Crystal, System, Method, Remark, Transition level above valence band of Al0.25Ga0.75N (+2/0) [eV]
"Se-for-N substitution at a threefold N bonded to two Si and one Ga, close to the interface between Si₃N₄ and the polar faces of Al₀.₂₅Ga₀.₇₅N", "interface 1, a-Si₃N₄ on the metal face of Al₀.₂₅Ga₀.₇₅N(0001), 1.3 Å into the Si₃N₄", hybrid DFT (HSE06), one site in one model; the defect moves or rebonds away from this site; this method missed its lab check, 1.29